DFT results

| Crystal | Symmetry | System | Method | Remark | Ionization potential [eV] |
|---|---|---|---|---|---|
| ordered InSb0.5As0.5 | P-4m2, tetragonal | (112) facet | r2SCAN+rVV10 | - | 4.87 |
| scheelite lutetium orthovanadate | - | (001) facet | r2SCAN | - | 7.74 |
| Al3MgSiP5 | C222, orthorhombic | (011) facet | r2SCAN+rVV10 | - | 5.65 |
| PaLiO3 | R3c, rhombohedral | (10-14) facet | r2SCAN | - | 6.11 |
| Al4FeN5 | I-4, tetragonal | (120) facet | r2SCAN | - | 5.13 |
| Nb2SrO4 | Pbcm, orthorhombic | (010) facet | r2SCAN | - | 2.43 |
| Tb2MnO4(PO4) | I-4m2 | (100) surface | r2SCAN+rVV10 | 4f levels left out | 6.42 |
| Bi2CaO4 | C2/m, monoclinic | (001) facet | r2SCAN+rVV10 | - | 5.83 |
| PdAg2O3 | Cm, monoclinic | (010) facet | r2SCAN | - | 5.37 |
| orthorhombic neodymium orthoborate | - | (101) facet | r2SCAN | 4f levels left out | 5.73 |
| KTaO3 | Pm-3m | (100) surface | r2SCAN | - | 4.79 |
| AlYSe2S | Pnma, orthorhombic | (121) facet | r2SCAN+rVV10 | - | 6.10 |
| GaSi2Se | P-3m1, trigonal | (0001) facet | r2SCAN+rVV10 | - | 5.53 |
| HfCuTlS3 | Pnma, orthorhombic | (001) facet | r2SCAN | - | 4.66 |
| KTaO2 | P63/mmc | (0001) surface | r2SCAN | - | 2.74 |
| InBeAsTe | R3m, rhombohedral | (11-20) facet | r2SCAN+rVV10 | - | 4.88 |